Simulation summary

Compound & Space group & Functional & Remark & Lowest optical phonon at the zone centre (negative if imaginary) [cm⁻¹] \\
\hline
MnKCO3F & P-6m2 & PET-OMat-S (machine-learned potential) & not the ground state & -235.7 \\
CdSiCS & P3m1 & MACE-MPA-0 (machine-learned potential) & - & 77.74 \\